We ran DFT (r2SCAN) on BaCe$_{2}$MnN$_{4}$ (space group Cmcm) and found that its a-axis hole effective mass is 2.2 m_0, its effective mass of holes in the c direction is 7.3 m_0 and its hole effective mass along b is 8.0 m_0.
When Ba$_{2}$GaTiSe$_{5}$ (space group Cmc2$_{1}$) is calculated with r2SCAN+rVV10, the a-axis hole effective mass is 1.8 m_0.
We ran r2SCAN+U on BaNd$_{2}$CoO$_{5}$ (space group Immm) and found that its a-axis hole effective mass is 2.2 m_0, its effective mass of holes in the c direction is 12 m_0 and its hole effective mass along b is 34 m_0.
When Rb$_{2}$BaAs$_{2}$O$_{6}$ (space group C2/m) is calculated with DFT (r2SCAN), the effective mass of holes in the c direction is 0.94 m_0, the hole effective mass along b is 1.6 m_0 and the effective mass of holes normal to the (100) plane is 20 m_0.
We ran DFT (r2SCAN) on Ba$_{6}$Nd$_{2}$Ti$_{4}$O$_{17}$ (space group P6$_{3}$/mmc) and found that its in-plane (ab) hole effective mass is 1.7 m_0.
When Mg2Hg2RuO6 (space group C2/m) is calculated with DFT (r2SCAN), the effective mass of holes at 5° to the c-axis is 2.5 m_0, the hole effective mass along b is 10 m_0 and the m$_{h}$* (5° from a*) is 22 m_0.
We ran r2SCAN+rVV10 on Sr$_{3}$ScP$_{3}$ (space group P2$_{1}$/c) and found that its hole effective mass along b is 1.2 m_0, its hole mass 20° off [101] is 6.3 m_0 and its [10−1] hole mass is 25 m_0.
When Bi$_{2}$(SO$_{4}$)$_{3}$ (space group P2$_{1}$/c) is calculated with DFT (r2SCAN), the hole effective mass along b is 3.2 m_0, the m$_{h}$* (14° from a*) is 4.5 m_0 and the effective mass of holes at 14° to the c-axis is 14 m_0.
We ran r2SCAN+rVV10 on PbSe$_{3}$ (space group P2$_{1}$/m) and found that its m$_{h}$* (6° from a*) is 0.12 m_0, its effective mass of holes at 6° to the c-axis is 0.61 m_0 and its hole effective mass along b is 0.62 m_0.
We ran DFT (r2SCAN) on La$_{20}$Cu$_{9}$O$_{40}$ (space group P-1) and found that its hole mass 4° off [110] is 2.7 m_0 and its effective hole mass along a direction tilted 7° from the normal to the a–b plane is 20 m_0.
When CaGdCuTeSe$_{2}$ (space group Cmcm) is calculated with r2SCAN+rVV10, the a-axis hole effective mass is 0.23 m_0, the effective mass of holes in the c direction is 1.3 m_0 and the hole effective mass along b is 42 m_0.
When SrCuPuS$_{3}$ (space group Cmcm) is calculated with DFT (r2SCAN), the effective mass of holes in the c direction is 0.50 m_0, the a-axis hole effective mass is 1.4 m_0 and the hole effective mass along b is 7.8 m_0.
When Sr3ZnNiO6 (space group R-3c) is calculated with r2SCAN+U, the in-plane (ab) hole effective mass is 6.2 m_0 and the effective mass of holes in the c direction is 1.4 m_0.
We ran r2SCAN+U on SrV6O11 (space group P21/m) and found that its effective mass of holes normal to the (100) plane is 2.4 m_0, its effective mass of holes in the c direction is 5.3 m_0 and its hole effective mass along b is 13 m_0.
We ran r2SCAN+rVV10 on Cs4NdAc3S8 (space group R-3m) and found that its in-plane (ab) hole effective mass is 1.8 m_0 and its effective mass of holes in the c direction is 2.4 m_0.
When TlCu$_{5}$V$_{3}$O$_{13}$ (space group P-1) is calculated with DFT (r2SCAN), the m$_{h}$ at 2° to [100] is 6.0 m_0 and the effective mass of holes at 5° to the c-axis is 39 m_0.
When SrMg$_{5}$P$_{4}$ (space group P-3m1) is calculated with DFT (r2SCAN), the in-plane (ab) hole effective mass is 1.4 m_0 and the effective mass of holes in the c direction is 0.21 m_0.
When CoFe$_{2}$Br$_{8}$ (space group C2/m) is calculated with r2SCAN+U+rVV10, the hole effective mass along b is 1.0 m_0, the hole mass 13° off [101] is 3.0 m_0 and the hole mass 26° off [10−1] is 18 m_0.
When Cu2InGaO4 (space group P-3m1) is calculated with DFT (r2SCAN), the in-plane (ab) hole effective mass is 2.4 m_0 and the effective mass of holes in the c direction is 9.4 m_0.
We ran DFT (r2SCAN) on Rb$_{2}$Tl$_{4}$O$_{7}$ (space group P-31m) and found that its in-plane (ab) hole effective mass is 2.4 m_0 and its effective mass of holes in the c direction is 5.3 m_0.
We ran r2SCAN+U+rVV10 on NiTcBr$_{6}$ (space group P-31m) and found that its in-plane (ab) hole effective mass is 2.7 m_0 and its effective mass of holes in the c direction is 6.3 m_0.
When LiEuCu$_{2}$F$_{8}$ (space group I422) is calculated with DFT (r2SCAN), the in-plane (ab) hole effective mass is 16 m_0 and the effective mass of holes in the c direction is 48 m_0.
When K$_{3}$Ca$_{2}$MoO$_{6}$ (space group C2/m) is calculated with r2SCAN+U, the hole effective mass along b is 28 m_0 and the m$_{h}$* (9° from a*) is 41 m_0.
When PdP$_{3}$O$_{9}$ (space group Cc) is calculated with DFT (r2SCAN), the hole mass 3° off [10−1] is 2.7 m_0, the hole effective mass along b is 7.3 m_0 and the hole mass 21° off [101] is 16 m_0.